Compound & System & Functional & Remark & Result \\
\hline
metal-ferroelectric-metal stack of (001)-oriented P4mm BaTiO3 and Pt(001) electrodes at zero bias & film: 17 cation layers, termination: BaO, biaxial strain: -3%, electrodes: Pt (fcc) strained to the film, model: abrupt single-domain & PBEsol on r2SCAN+rVV10 geometries & the same calculation in HSE06 missed its lab check & electron Schottky barrier height with polarization pointing away from the interface 0.36 eV; electron SBH at the interface on the head side of the polarization vector 0.65 eV; Φp (P pointing away from the interface) 1.53 eV; hole SBH at the interface on the head side of the polarization vector 1.24 eV \\
exchange reaction TaH2I3(g) + SiH4(g) → TaH3I2(g) + SiH3I(g) & - & ωB97X-D3(BJ) & - & entropy of activation at 298 K and 1 bar (singlet pathway, from separated reactants) -153.1 J/(mol K); zero-point energy of the singlet transition state relative to the separated reactants 7.3 kJ mol⁻¹ \\